Simulation summary

Ba$_2$Mg$_2$(PO$_4$)$_2$(SeO$_3$) in P2$_1$/c, monoclinic | r2SCAN | magnetization M: 0.00 μB/atom